{"formula": "gas-phase ion-pair formation e⁻ + C6F5 → C6F4⁺ (SMILES Fc1c#cc(F)c(F)c1F) + F⁻ + e⁻", "case": "parent molecule: pentafluorophenyl radical", "xc": "PBE0-D3(BJ)//ωB97X-D3(BJ)", "remark": "not checked against measurements", "thermodynamic threshold energy at 0 K [eV]": 10.54}
{"formula": "isolated Al adatom on graphene", "xc": "transition-state theory on PBEsol with r2SCAN+rVV10's prefactor", "remark": "the same calculation in r2SCAN+rVV10 missed its lab check on barriers", "adatom hop rate per path along the easy diffusion direction at 25 °C [s⁻¹]": 1e+10, "adatom hop rate per path along the easy diffusion direction at 100 °C [s⁻¹]": 3e+10, "adatom hop rate per path along the easy diffusion direction at 250 °C [s⁻¹]": 1e+11}
{"formula": "Co(CH₂CHCH) adsorbed on the Al/Co termination of CoAl(110)", "xc": "rev-vdW-DF2", "shortest adsorbate-surface Co-Co bond length [Å]": 2.23, "shortest Co-Al distance (adsorbate Co, surface Al) [Å]": 2.50, "shortest C-Co distance (adsorbate C, surface Co) [Å]": 1.93, "shortest C-Al distance (adsorbate C, surface Al) [Å]": 2.21, "longest carbon-hydrogen bond length in the adsorbate [Å]": 1.13, "longest cobalt-carbon bond length in the adsorbate [Å]": 2.36}
{"formula": "pristine Ru(0001)", "case": "reaction CoCp(CO)2 → Co(C5H5)(CO)* + CO* (CoCp(CO)2 = dicarbonyl(cyclopentadienyl)cobalt) at a full inhibitor layer of bis(dimethylamino)dimethylsilane (bound by SiMe2(NMe2)2 → SiC6H17N2* + ½ H2; 1.9 per nm²), less one molecule per cell,, A = 1.57 nm² per cell", "xc": "r2SCAN+rVV10", "remark": "not checked against measurements", "final-state energy with products adsorbed, relative to reactants at infinite separation [eV]": -3.86}
{"formula": "missing O atom near the SiO₂-on-Si₃N₄ interface", "case": "site in the amorphous SiO₂ film, 1.5 Å off interface 1, CN = 2 (Si)", "xc": "TASK", "remark": "one site in one model; one charge is only metastable; includes a wider rearrangement of the stack; the carrier is trapped on other atoms nearby; the same calculation in HSE06 missed its lab check", "(+1/0) charge transition level above the a-Si₃N₄ VBM [eV]": -1.47}
{"formula": "pseudomorphic Ti on Ta(100)", "case": "2 monolayers", "xc": "r2SCAN+rVV10", "electronic work function (EWF) [eV]": 3.34, "minimum first-layer–substrate Ta distance [Å]": 2.83, "Bader charge per atom in the first layer [e]": 0.56, "magnitude of the topmost atomic layer's Hirshfeld magnetic moment per atom (spin only) [μB]": 0.00, "first moment of the top layer's d-projected DOS relative to EF [eV]": 1.12}
{"formula": "intermediate in the aqueous oxidation of the Si-Si bond of SiH(GeH3)(SiH3)-SiH3 (a cluster model of SiGe) by HO2⁻", "case": "3 further explicit waters, etchant at 1 mol/L, multistep oxidation; at this point: with the bond whole", "xc": "B3LYP-D4/C-PCM", "distance between the central Si and the leaving Si [Å]": 2.372}
{"formula": "Si(001) 2×1 surface without co-adsorbates", "case": "reaction SiH3* → SiH2* + H* (decomposition of an adsorbed fragment; the group's H moves to a surface Si atom that is bonded to its site, and its Si atom bonds to a surface Si atom that is bonded to its site) at neighbouring atoms of two dimers in one row (Si-SiH3 and Si-H), A = 2.36 nm² per surface cell", "xc": "transition-state theory on HSE06-D3(BJ)//r2SCAN+rVV10", "remark": "r2SCAN+rVV10 missed its lab check on barriers; a state with two lone dangling bonds may have a lower, spin-polarized form", "log10 of k in 1/s for the activated step at a temperature of 400 °C": 7.5, "log10 of k in 1/s for the activated step at a temperature of 600 °C": 8.5, "log10 of k in 1/s for the activated step at a temperature of 800 °C": 9.2, "log10 of k in 1/s for the activated step at a temperature of 1000 °C": 9.6}
{"formula": "diffusion of the interstitial O along the Σ3 (111)[1-10] symmetric tilt grain boundary in CsCl-type NiAl", "xc": "RPBE", "remark": "not checked against measurements", "migration barrier along [11̄0] [eV]": 0.91, "migration barrier along [112̄] [eV]": 0.91, "lowest-direction migration energy relative to bulk [eV]": 0.82, "migration barrier in the easiest direction minus the bulk's, plus the segregation energy [eV]": -0.38}
{"formula": "amorphous phase of InGaZnO₄ (270 K/ps quench)", "case": "O atom (bonded to 1 In, 2 Ga and 1 Zn; 2.96 Å from the defect) at an O vacancy (charge +2; the missing O was bonded to 1 In, 1 Ga and 1 Zn; nearest metals In at 2.6 Å, Zn at 2.7 Å, Zn at 2.8 Å, Ga at 2.9 Å and In at 3.1 Å)", "xc": "HSE06 on r2SCAN geometries", "remark": "such values missed their lab check; a learned potential made the glass; includes a lasting rearrangement of the glass", "¹⁷O quadrupole coupling C_Q (eQV_zz/h) [MHz]": -2.76}
{"formula": "hexagonal La2O3", "sg": "P-3m1", "case": "vacancy of La, net spin 1 μB at charge -2 and 0 μB at charge -3", "xc": "HISS", "remark": "one charge is never the lowest (negative U); from an extrapolated curve; such values missed their lab check", "lattice relaxation energy in charge state -2, starting from the relaxed structure of charge state -3 [eV]": 1.21, "Huang–Rhys factor S for relaxation in charge state -2 from the geometry of charge state -3": 46}
{"formula": "MnP-type NiSi", "case": "substitutional W on the Ni site", "xc": "r²SCAN", "remark": "not checked against measurements", "V_rel [Å³]": 9.5, "rate of change of formation energy with (001) in-plane biaxial tensile strain [meV/%]": -64, "∂E_form/∂ε for [100] uniaxial loading with free lateral relaxation, tensile strain positive [meV/%]": -74}